First-principles data

r2SCAN meta-GGA predicts that a Ga atom (bonded to 4 O; 3.71 Å from the defect) at an O vacancy holding one H (charge -1; as H on metal; the missing O was bonded to 3 Ga; nearest metals Ga at 1.6 Å, Ga at 2.1 Å, Ga at 2.9 Å, In at 3.1 Å and In at 3.4 Å) in amorphous In-Ga oxide (In:Ga = 1:2) (remark: such values missed their lab check; a learned potential made the glass; metals trap two of the electrons, and in HSE06 such forms are almost never as stable as charge +1; includes a lasting rearrangement of the glass) has a C_Q (e²qQ/h) of ⁷¹Ga of -14.9 MHz and a quadrupolar asymmetry parameter ηQ of 0.73.
LAK on r2SCAN geometries gives a Ga atom (bonded to 4 O; 3.41 Å from the defect) at an O vacancy with one H 2.9 Å away (charge -1; as H on metal; the missing O was bonded to 3 Ga; the metals nearest to the vacant site are Ga at 1.5 Å, Ga at 1.6 Å, Ga at 2.1 Å, Ga at 3.1 Å and Ga at 3.5 Å) in amorphous Ga-Zn oxide (Ga:Zn = 5:1) (remark: such values missed their lab check; a learned potential made the glass; metals trap two of the electrons; the sign means little, as η is near 1) a C_Q (e²qQ/h) of ⁷¹Ga of 19.7 MHz.
LAK on r2SCAN geometries predicts that a Ga atom (bonded to 5 O; 3.90 Å from the defect) at an O vacancy holding two H (charge 0; as two H on metals; the missing O was bonded to 2 Ga and 1 Zn; nearest metals Ga at 1.7 Å, Ga at 1.9 Å, Zn at 2.0 Å, Zn at 3.0 Å and Ga at 3.1 Å) in amorphous Ga-Zn-O with Ga:Zn = 2:1 (remark: such values missed their lab check; a learned potential made the glass) has a C_Q (e²qQ/h) of ⁷¹Ga of -14.0 MHz.